First-principles data

crystal, symmetry, functional, intrinsic carrier conc. (T = 300 K) [per cm³], intrinsic carrier conc. (T = 600 K) [per cm³], intrinsic carrier conc. (T = 900 K) [per cm³]
Co2 Nb4 Pd1 Se12, C2/m, HSE06+SOC, 6.7e+19, 1.2e+20, 1.9e+20